Computed values

We ran r2SCAN+SOC on a neutral vacancy on the Ca sublattice (V_Ca) (3-fold site) in calcium iridium boride (Ca3Ir2B) (C2/c) (24-atom cell) and found that its mean density of states in a window of roughly ±0.4 eV centred on EF is 0.401 states/eV per atom.
When a neutral Ar interstitial defect (Ar_i) in barium magnesium tin antimonide (Ba2Mg4Sn3Sb) (P-4m2) (30-atom cell) is calculated with r²SCAN (remark: doubtful), the mean density of states in a window of roughly ±0.4 eV centred on EF is 0.226 states/eV per atom.
When neutral Mo on the Nb site (Mo_Nb) in intermetallic Nb2WMo (P4/mmm) (32-atom cell) is calculated with r2SCAN+SOC, the mean density of states in a window of roughly ±0.4 eV centred on EF is 0.619 states/eV per atom.
When intermetallic Ir4Co2Ru3 (Immm) is calculated with AM05, the mean density of states in a window of roughly ±0.4 eV centred on EF is 1.059 states/eV per atom.
When molybdenum triselenide (Cmcm) is calculated with GFN1-xTB (tight binding), the mean density of states in a window of roughly ±0.4 eV centred on EF is 0.407 states/eV per atom, the G_VRH is 18.26 GPa, the Young's modulus (Voigt–Reuss–Hill average) is 47.61 GPa and the VRH Poisson's ratio is 0.304.
We ran r2SCAN+rVV10+SOC on Mo-site Ta (Ta_Mo) in iridium molybdenum oxide (IrMoO5) (Amm2) (1 in 4) (remark: doubtful: the average over energy may be far from the value at the Fermi level itself, and can even change the other way) and found that its mean density of states in a window of roughly ±0.4 eV centred on EF is 0.264 states/eV per atom.
When YbBi2O4I (P4/mmm) is calculated with TM, the mean density of states in a window of roughly ±0.4 eV centred on EF is 0.567 states/eV per atom.
When O-site N (N_O) (next to 2 Ti and 1 W) in tungsten titanium oxide (WTiO4) (I-4m2) (25% N) is calculated with HSE06, the mean density of states in a window of roughly ±0.4 eV centred on EF is 0.310 states/eV per atom.
We ran HSE06 on platinum palladium fluoride (PtPdF5) (C2/c) and found that its mean density of states in a window of roughly ±0.4 eV centred on EF is 0.322 states/eV per atom.
We ran r²SCAN on Al-site Hg (Hg_Al) (site 2 of 3) in intermetallic La2PtCu3Al4 (C222) (1 in 12) and found that its mean density of states in a window of roughly ±0.4 eV centred on EF is 0.600 states/eV per atom.
We ran vdW-DF3-opt1 on Sn-site vanadium in L12 Ni3Sn (Pm-3m) (1 in 8) and found that its mean density of states in a window of roughly ±0.4 eV centred on EF is 0.670 states/eV per atom.
We ran r2SCAN+SOC on Ba-site La (La_Ba) (17-fold site) in intermetallic Ba3Ag8Ga3 (P-1) (1 in 6) and found that its mean density of states in a window of roughly ±0.4 eV centred on EF is 0.474 states/eV per atom.
When intermetallic NbNi (P4/nmm) is calculated with r2SCAN+rVV10, the mean density of states in a window of roughly ±0.4 eV centred on EF is 0.655 states/eV per atom.
We ran r²SCAN on a neutral vacancy on the Tl sublattice (V_Tl) (site 1 of 3) in intermetallic Sr5Tl3 (Fmmm) (32-atom cell) and found that its mean density of states in a window of roughly ±0.4 eV centred on EF is 1.032 states/eV per atom.
We ran rev-vdW-DF2 on a neutral As vacancy (next to 6 Hf) in SrHf3As4 (P63/mmc) (48-atom cell) and found that its mean density of states in a window of roughly ±0.4 eV centred on EF is 0.332 states/eV per atom.
We ran HSE06 on Zr3AlC2 MAX phase (P63/mmc) and found that its mean density of states in a window of roughly ±0.4 eV centred on EF is 0.221 states/eV per atom.
When Ni substituting for Au in Sc3PtAu2In3 (P31m) (1 in 6) is calculated with r²SCAN, the mean density of states in a window of roughly ±0.4 eV centred on EF is 0.469 states/eV per atom.
We ran HSE06 on intermetallic Ag2Zn3Al2 (C2/m) and found that its mean density of states in a window of roughly ±0.4 eV centred on EF is 0.265 states/eV per atom.
We ran PBEsol on a neutral vacancy on the Au sublattice (V_Au) (8-fold site) in intermetallic Au6Cu (P4/mmm) (28-atom cell) and found that its mean density of states in a window of roughly ±0.4 eV centred on EF is 0.286 states/eV per atom.
We ran r²SCAN on Fe-site Au (Au_Fe) in intermetallic Fe4PtPd (F-43m) (1 in 16) and found that its mean density of states in a window of roughly ±0.4 eV centred on EF is 0.499 states/eV per atom, its degree of spin polarisation around EF is -48.56 %, its net spin magnetic moment per cell is 45.01 μ_B and its maximum site-projected spin moment is 2.991 μ_B.
When Ag substituting for In (11-fold site) in BaAu4In6 (P-6m2) (1 in 18) is calculated with vdW-DF2, the mean density of states in a window of roughly ±0.4 eV centred on EF is 0.358 states/eV per atom.
We ran BEEF-vdW on Al substituting for In (4-fold site) in Au2CuIn2Sn (P-4m2) (1 in 8) and found that its mean density of states in a window of roughly ±0.4 eV centred on EF is 0.369 states/eV per atom.
We ran r²SCAN on a neutral Nb vacancy (site 2 of 3) in Hf5Nb3CN7 (Pm) (32-atom cell) and found that its mean density of states in a window of roughly ±0.4 eV centred on EF is 0.271 states/eV per atom.
When Ti4Cr2C3N3 (P3m1) is calculated with PBEsol, the mean density of states in a window of roughly ±0.4 eV centred on EF is 0.416 states/eV per atom, the degree of spin polarisation around EF is 25.04 % and the maximum site-projected spin moment is 2.035 μ_B.
We ran PBEsol on intermetallic MgCu5 (F-43m) and found that its mean density of states in a window of roughly ±0.4 eV centred on EF is 0.336 states/eV per atom.
We ran optB88-vdW on Ni-site Pd (Pd_Ni) (4-fold site) in strontium rhodium nickel antimonide (Sr2RhNi3Sb4) (C222) (1 in 9) and found that its mean density of states in a window of roughly ±0.4 eV centred on EF is 0.616 states/eV per atom.
When potarite (PdHg) is calculated with r²SCAN, the mean density of states in a window of roughly ±0.4 eV centred on EF is 0.284 states/eV per atom.
When rock-salt zirconium(IV) carbide is calculated with MGGAC, the mean density of states in a window of roughly ±0.4 eV centred on EF is 0.132 states/eV per atom.
We ran HSE06 on Pd-site Bi (Bi_Pd) in intermetallic PdIn (Pm-3m) (1 in 16) and found that its mean density of states in a window of roughly ±0.4 eV centred on EF is 0.273 states/eV per atom.
When Hf2Zr4CN5 (Pmmm) is calculated with HSE06, the mean density of states in a window of roughly ±0.4 eV centred on EF is 0.271 states/eV per atom.
When rubidium technetium fluoride (Rb2TcF6) (P-3m1) is calculated with PBEsol (remark: doubtful: the average over energy may be far from the value at the Fermi level itself, and can even change the other way), the mean density of states in a window of roughly ±0.4 eV centred on EF is 0.927 states/eV per atom.
We ran HSE06 on Se-site As (As_Se) (site 2 of 4) in Ta2WSe4Te2 (P3m1) (1 in 16) (remark: doubtful: the cell's symmetry or starting geometry may have kept it from a lower structure) and found that its mean density of states in a window of roughly ±0.4 eV centred on EF is 0.451 states/eV per atom.